Calculated properties

crystal & symmetry & functional & heat of formation [eV atom⁻¹] \\
\hline
Fe2CoPtNi2 & No. 99 & MACE-MPA-0 (machine-learned potential) & -0.03 \\
ordered Zn0.25Cd0.25Hg0.5S0.75Se0.25 & No. 6 & DFT (r2SCAN) & -0.52 \\
ScSbTe & No. 62 & PET-OMAD-S (machine-learned potential) & -0.91 \\
Cd4TeS2Se & Cm & PET-OMat-S (machine-learned potential) & -0.57 \\
NiI3 & No. 150 & MACE-MPA-0 (machine-learned potential) & -0.13 \\
ScVO4 & P2/c & DFT (r2SCAN) & -3.09 \\
W2Sn2Te5S3 & P1 & rVV10 & -0.10 \\
ordered Cd0.25Zn0.75S0.5Te0.5 & No. 156 & DFT (PBEsol) & -0.52 \\